Task: estimate the HSE06 hybrid DFT result for a Nb<sub>Hf</sub>-Vac<sub>O</sub> pair in monoclinic HfO<sub>2</sub> (P2<sub>1</sub>/c) (charge 0, spin 1/2, on the O site with 4 Hf at a mean 2.20 Å, about C1 symmetry, nucleus: Hf with 6 O at 2.03 to 2.24 Å, 3.41 Å from the atom with the most spin) (remark: hardly checked against measurements for such a metal; the isotropic part lacks core polarization).
Answer: Hf-177 isotropic HFCC -11.9 MHz and ¹⁷⁷Hf anisotropic hyperfine parameter b (A∥ = a + 2b) 0.85 MHz